First-principles data

- Cs2LaUS4 in P2/m: hybrid DFT (HSE06) calculated band gap Eg 0.70 eV
- LiCa3P2H in Pnma: hybrid DFT (HSE06) calculated band gap Eg 2.35 eV
- Ac3Cu2MnO9 in P-3m1: hybrid DFT (HSE06) calculated band gap Eg 1.03 eV
- MgRu2Al3 in P4/mmm: DFT (r2SCAN) calculated band gap Eg 0.00 eV
- Tl3Mn3VS8 in R-3m: hybrid DFT (HSE06) calculated band gap Eg 0.00 eV
- C25H20N2O8 in P1: hybrid DFT (HSE06) calculated band gap Eg 2.65 eV
- BaCa2RuO5 in Immm: hybrid DFT (HSE06) calculated band gap Eg 0.00 eV
- Rb2Cu2VTe4 in C222: hybrid DFT (HSE06) calculated band gap Eg 0.49 eV
- Cs4Ga2S5 in P-1: r2SCAN+rVV10 calculated band gap Eg 3.32 eV
- Ca3Ga2Si3 in Cmcm: hybrid DFT (HSE06) calculated band gap Eg 0.00 eV
- Cs6Au3HBr2 in C2/m: r2SCAN+rVV10 calculated band gap Eg 2.67 eV
- CsBiMnSe3 in Cmcm: hybrid DFT (HSE06) calculated band gap Eg 1.48 eV
- BaSr2Si3O9 in P-1: DFT (r2SCAN) calculated band gap Eg 5.23 eV
- Mn3SnO6 in Pc: hybrid DFT (HSE06) calculated band gap Eg 2.03 eV
- C8H24Cl2N2O in C2/c: r2SCAN+rVV10 calculated band gap Eg 5.95 eV
- RbCu2NiCl8 in P-3: r2SCAN+U+rVV10 calculated band gap Eg 0.00 eV
- BaAg2SiTe3S in Cm: hybrid DFT (HSE06) calculated band gap Eg 1.27 eV
- TiFeNiIr in Pmmm: DFT (r2SCAN) calculated band gap Eg 0.00 eV
- BaMoO4 in I41/amd: GW (G0W0 from r2SCAN) calculated band gap Eg 6.62 eV; vs measured: BaMoO4 (scheelite, I41/a): optical gap = 4.5 eV (powder, ball-milled 5 h at 500 rpm, crystallite size 24 nm, UV-Vis absorption)
- SrMnF4 in Cmcm: r2SCAN+U calculated band gap Eg 3.44 eV
- ordered Ba0.5Sr0.5Ag in Fm-3m: DFT (r2SCAN) calculated band gap Eg 0.00 eV
- YFe4Ge2 in P42/mnm: DFT (r2SCAN) calculated band gap Eg 0.00 eV
- LaCeBr4 in P2/m: hybrid DFT (HSE06) calculated band gap Eg 0.00 eV
- SrMg2Bi2 in C2/m: hybrid DFT (HSE06) calculated band gap Eg 0.48 eV